Computed values

Formula & Symmetry & System & Theory & Remark & S 2p initial-state CLS (binding-energy scale, perfect-crystal reference) of one atom at a distance of 2.4 Å from the defect centre [eV] & Mo 3d ΔBE (initial state, defective minus perfect crystal, 2-atom average at 2.4 Å from the defect center) [eV] & S 2p ΔBE (initial state, defective minus perfect crystal, 2-atom average at 2.6 Å from the defect center) [eV] & S 2p ΔBE (initial state, defective minus perfect crystal, 2-atom average at 3.2 Å from the defect center) [eV] & Mo 3d ΔBE (initial state, defective minus perfect crystal, 2-atom average at 3.3 Å from the defect center) [eV] & S 2p ΔBE (initial state, defective minus perfect crystal, 2-atom average at 3.4 Å from the defect center) [eV] \\
\hline
2H-molybdenum disulphide & P6_3/mmc, hexagonal & W(Mo)–O(S) center, 2H polytype, experimental lattice constants, charge state 0 & r2SCAN & such values missed their lab check, which had only other elements & -0.02 & 0.23 & -0.01 & 0.05 & 0.00 & -0.03 \\